Computed values

(110) B2 TcV surface, slab thickness = 10.6 Å by r2SCAN → surface energy γ 3.2 J m-2
(11-20) Ni2PdPt surface (R3m, No. 160), slab thickness = 8.0 Å by HSE06 → theoretical Eg 0.0 eV
A15 Nb3Sn (Pm-3n, No. 223), point defect Cu_Nb, substitution level 1/24 by PBEsol → substitutional energy 0.6 eV
Ti7Sn4 (R-3m) by HSE06 (remark: doubtful: it includes the strain energy of another functional's geometry) → ΔEf -0.3 eV/atom
(110) AlV3 surface (P4/mmm, No. 123), slab thickness = 6.5 Å by r2SCAN → average nearest-neighbor distance ⟨dNN⟩ 2.520 Å, slab thickness between the outermost nuclei 4.478 Å, minimum nearest-neighbour distance 2.444 Å
PdSbSr, thin film exposing the (11-20) face, approximately 9 Å thick, indexed in the ordered unit cell, with As on the outermost Sb sites by MS-PBEl → theoretical Eg 0.0 eV
(010) CdHgMgTe3 surface (Cm, No. 8), slab thickness = 6.9 Å by HSE06 → CBM depth below vacuum 3.5 eV
A15 IrTi3 (Pm-3n, No. 223), point defect Mg_Ir, with 12.5% magnesium by r2SCAN → a 5.027 Å, mean distance between the dopant and its 12 nearest neighbours 2.918 Å, relative change in volume per atom 1.902 %
(101) AuLaO surface (P4/nmm, No. 129), slab thickness = 14.1 Å by r2SCAN → ionization potential 4.3 eV
NdNiSb2 (P4/nmm, No. 129) by mBEEF → magnetic moment per atom 0.9 μ_B/atom
Zr4CrZn3 (P4/mmm), (110) surface, 4.6 Å film by HSE06 → work function Φ 4.0 eV
K2PdS2 (Pbam) by r2SCAN → hole effective mass (harmonic mean over directions) 1.341 m₀
GeSb2Te4 (R3m, No. 160) by mBEEF → theoretical maximum gap around the Fermi energy 0.304 eV, theoretical gap between the highest occupied and lowest unoccupied levels 0.304 eV
ordered SnS0.5Se1.5 (Pmn2_1, No. 31) by LDA (remark: doubtful) → me* 0.31 m₀
BrOSm (P4/nmm, No. 129) by PBEsol → magnetic moment per atom 1.7 μ_B/atom
(100) GeLi2RaSe4 surface (I-42m, No. 121), slab thickness = 10.5 Å by PBEsol → surface energy γ 0.4 J m-2
Ag2Cd4InGaSe8 (Amm2) by PBEsol → ΔEf -0.5 eV/atom
CuIn6NiPd4 (I4/mmm, No. 139) by MACE-MPA-0 (machine-learned potential) → G_Hill 22.83 GPa, polycrystalline Young's modulus (Hill) 63.79 GPa, frequency of the highest optical mode at Γ in the computed cell 159.0 cm⁻¹, mixing energy relative to Pd2CuIn3 and Pd2NiIn3 in the P4/mmm structure 2.299 meV atom⁻¹, Voigt-Reuss-Hill Poisson ratio ν_VRH 0.397, longitudinal sound velocity vl (polycrystalline) 3.681 km s⁻¹
AuCu (Pmma, No. 51) by PBEsol → average DOS within approximately ±0.4 eV of the Fermi level 0.283 states/eV per atom
BrCuH6N2 (C2/c, No. 15), point defect Te_Br, with 25% tellurium by LDA → theoretical maximum gap around the Fermi energy 1.773 eV, theoretical gap between the highest occupied and lowest unoccupied levels 0.000 eV
(110) AuCuPt4 surface (P4/mmm, No. 123), slab thickness = 7.8 Å by r2SCAN → average DOS within approximately ±0.2 eV of the Fermi level 1.046 states/eV per atom
BaH4NiSr (Cmcm, No. 63) by r2SCAN → cell volume per atom 16 Å^3/atom
Pd4Sc5Si6 (C2/m, No. 12), neutral point defect V_Si (next to 2 Pd, 6 Sc and 1 Si), 30 atoms per supercell by r2SCAN → average DOS within approximately ±0.4 eV of the Fermi level 0.429 states/eV per atom
Co3GeNi3Si5 (Pmm2, No. 25) by r2SCAN → ΔEf -0.3 eV/atom
CoNb2Si2 (Immm, No. 71) by LDA → cell volume per atom 14 Å^3/atom
(111) L12 Pt3Sn surface, slab thickness = 6.9 Å by HSE06 (remark: doubtful: it includes the strain energy of another functional's geometry) → surface energy γ 1.5 J m-2
CNTi2 (P3m1, No. 156), substitutional vanadium on the titanium site (site 6 of 6), substitution level 1/24 by PBEsol+DMFT → highest long-lived on-site d-electron moment in the paramagnetic (PM) phase 1.465 μB, max. instantaneous d moment 2.166 μB
Al4IIn4S7 (P1, No. 1), intermediate defect pair by LDA (remark: doubtful: it includes the strain energy of another functional's geometry) → energy of the pair relative to the two isolated defects 1.009 eV
Nb6Mo (C2/m), (100) surface, 5.1 Å film by r2SCAN → average DOS within approximately ±0.2 eV of the Fermi level 1.266 states/eV per atom
(110) Cu5La4Y surface (P4/mmm, No. 123), slab thickness = 7.5 Å by PBEsol → average DOS within approximately ±0.2 eV of the Fermi level 1.047 states/eV per atom
(10-11) Mo2O3 surface (R-3c, No. 167), slab thickness = 9.7 Å by HSE06 → theoretical Eg 0.0 eV
Ga3Sr3Zn8 (P-1, No. 2), neutral point defect Zn_i, 28 atoms per supercell by PBEsol → average DOS within approximately ±0.4 eV of the Fermi level 0.398 states/eV per atom